{"compound": "gaseous OsBr", "system": "name: osmium monobromide", "method": "ωB97X-D3(BJ)", "Hirshfeld charge of the osmium atom [e]": 0.11, "Hirshfeld charge of the bromine atom [e]": -0.11, "Hirshfeld spin population on the Os atom": 2.79, "Hirshfeld spin population on the Br atom": 0.21}
{"compound": "Hf₂Si", "space_group": "I4/mcm", "system": "Si self-interstitial, lowest-energy non-dumbbell interstitial found, in an open site", "method": "r2SCAN + dilute-defect thermodynamics with r2SCAN vibrations", "remark": "not checked against measurements", "log10 c_eq (per lattice site) at 400 °C, stoichiometric composition": -33.0, "log10 c_eq (per lattice site) at 400 °C, Hf-rich by 0.2 at.%": -49.0, "log10 c_eq (per lattice site) at 400 °C, Si-rich by 0.2 at.%": -21.8}
{"compound": "gaseous TiCl(OH)3⁻", "system": "doublet, anion of: chlorotrihydroxotitanium", "method": "ωB97X-D3(BJ)", "Ti–Cl separation [Å]": 2.393, "length of the shortest bond between central Ti and ligand O [Å]": 1.889, "longest Ti(center)–O(ligand) distance [Å]": 1.922, "smallest Cl–Ti–O bond angle [degrees]": 97, "maximum Cl–Ti–O valence angle [degrees]": 111, "narrowest O–Ti–O angle [degrees]": 109}
{"compound": "amorphous In-Ga-Zn oxide (In:Ga:Zn = 1:2:1)", "system": "In atom (bonded to 6 O; 2.46 Å from the defect) at interstitial H (charge -1; as a hydroxyl; nearest metals Ga at 2.3 Å, In at 2.5 Å, Ga at 2.6 Å, In at 2.8 Å and Ga at 2.9 Å)", "method": "r²SCAN", "remark": "not checked against measurements; a learned potential made the glass; it may ionize in a larger cell; metals trap two of the electrons, and in HSE06 such forms are almost never as stable as charge +1; includes a lasting rearrangement of the glass; without the cell's charged background, about 0.2 eV higher per unit of positive charge; with the core hole its sign may differ", "initial-state indium 1s core-electron binding energy minus its mean value in the film without defects [eV]": 0.07, "initial-state contribution to the In 1s binding energy shift, referenced to the same atom with no defect present [eV]": -0.18}
{"compound": "silicon (amorphous, hydrogenated, 10 at.% H, cell formula H₁₂Si₁₀₈)", "system": "reaction Si-Si + H2 → Si-H + H-Si of one molecule with one Si-Si bond, at one 2.33 Å bond picked as typical, with the attacked Si bonded to 4 Si, and the leaving Si to 4 Si at angles of 89°, 111° and 134° to the bond, before the molecule comes", "method": "r2SCAN+rVV10", "remark": "a learned potential made the glass", "Bader atomic charge Q of the attacked silicon centre [e]": 0.02, "Bader charge on the leaving Si atom [e]": 0.10}
{"compound": "Si dangling bond (backed by two O and one Ge) near the interface of SiO2 on Ge(001)", "system": "1.1 Å into the amorphous SiO2 from interface 2, total charge 0, reaction: Si• + HF → Si-F + H", "method": "r2SCAN+rVV10", "remark": "one path at one site in one model; the released atom ends up bonded, not free; not checked against measurements", "IS energy referenced to the separated reactants, neutral dangling bond and gas-phase HF [eV]": -0.52, "transition-state energy relative to the isolated neutral dangling bond and gas-phase HF [eV]": -0.40, "ΔE_rxn (separated reactants → separated products) [eV]": -0.63}
{"compound": "Os", "space_group": "P6₃/mmc", "system": "Cu in solid solution", "method": "r²SCAN", "remark": "this method missed its lab check on differences between solutes", "equilibrium vacancy-mechanism diffusion activation energy Q, measured from its lowest-energy site [eV]": 5.80}
{"compound": "clean Si(001)-2×1, with one As atom just under the site", "system": "reaction SiH3CH3(g) → SiH2CH3* + H* (dissociative adsorption) at the two atoms of one dimer (bare Si and bare Si), 2.36 nm² cell", "method": "r2SCAN+rVV10", "remark": "not checked against measurements", "reaction energy from separated reactants to product [eV]": -2.19}